Computed values

Task: estimate the MACE-MPA-0 (machine-learned potential) result for a Cl dopant on a N site (site 5 of 7) in Hf3Zr3NbN7 (space group Cm, #8) (1 in every 21 substituted).
Answer: substitution energy 4.23 eV

Task: estimate the r2SCAN meta-GGA result for Nb substituting for Hf in Hf2Ge (space group I4/mcm) (1 in 16).
Answer: substitution energy 0.30 eV

Task: estimate the HSE06+D3(BJ) result for an As dopant on a Te site (site 5 of 5) in Zr4SnSe5Te5 (space group P3m1, #156) (1 in every 15 substituted).
Answer: substitution energy 1.42 eV

Q: What does MS1 give for a S dopant on a C site (next to 2 Hf and 4 Ta) in tetratantalum hafnium pentacarbide (HfTa4C5) (space group I4/m, #87) (1 in every 15 substituted) (remark: doubtful: it includes the strain energy of another functional's geometry)?
A: The substitution energy is 1.32 eV.

Task: estimate the MACE-MPA-0 (machine-learned potential) result for a Zr dopant on a Sr site in BaSrMgTaO6 (space group F-43m, #216) (1 in every 4 substituted).
Answer: substitution energy -4.29 eV

Q: What does r2SCAN+SOC give for an Al dopant on a Cu site in CsCl-type PdCu (1 in every 16 substituted)?
A: The substitution energy is -2.75 eV.

Task: estimate the MACE-MPA-0 (machine-learned potential) result for a Mn dopant on a vanadium site (14-fold site) in V8W (space group I4/mmm, #139) (1 in every 24 substituted).
Answer: substitution energy -0.68 eV

Task: estimate the HSE06 hybrid DFT result for a Ta dopant on a Ni site in barium nickelate (BaNiO3) (space group P63mc, #186) (1 in every 6 substituted) (remark: doubtful: it includes the strain energy of another functional's geometry).
Answer: substitution energy -6.97 eV

Task: estimate the r2SCAN+D3(BJ)-ATM result for a Hf dopant on a Sc site (3-fold site) in Sc3P (space group Pnma, #62) (1 in every 24 substituted).
Answer: substitution energy 0.28 eV

Task: estimate the DFT (PBEsol) result for a vanadium dopant on a Nb site in Heusler NbCo2Al (space group Fm-3m, #225) (1 in every 8 substituted).
Answer: substitution energy 0.16 eV

Task: estimate the r2SCAN meta-GGA result for a Mn dopant on a Cr site (site 1 of 2) in CaCrF5 (space group C2/m, #12) (1 in every 4 substituted) (remark: doubtful: two programs disagree under PBEsol).
Answer: substitution energy 0.91 eV

Task: estimate the r2SCAN+rVV10 result for an Al dopant on a Sn site in ZrSnS2Se2 (space group P-1, #2) (1 in every 4 substituted).
Answer: substitution energy -0.67 eV